Calculated properties

FeAl2Si (space group P63/mmc) by r²SCAN → mean atomic volume 13.1 A^3/atom
CoPt7 (space group Fm-3m) by r²SCAN (remark: doubtful) → total magnetic moment per atom 0.55 μB/atom
In5Ga2P5As2 (space group No. 160), at 1 GPa by r²SCAN (remark: without LO-TO splitting) → ω_max(Γ) 372 cm-1
InB2N2P (space group No. 156) by DFT-LDA → mean atomic volume 11.8 A^3/atom
TaVIr2O8 (space group No. 71), (001)-plane biaxial strain: +1%, cell clamped out of plane by N12 → total magnetic moment per atom 0.00 μB/atom
IrCuAl2 (space group No. 225) by HISS → theoretical bandgap 0.00 eV
NiSnO2 (space group No. 194) by HSE (remark: not the ground state) → theoretical bandgap 0.00 eV
LaNiGe2Sn (space group No. 107) by PET-OMat-S (machine-learned potential) → single-crystal elastic constant C44 22.76 GPa, Poisson's ratio (Voigt–Reuss–Hill average) 0.348, longitudinal wave speed c_L in a polycrystal 3.955 km/s, transverse sound velocity v_t of the polycrystalline aggregate 1.909 km/s, Θ_D (elastic) 231.8 K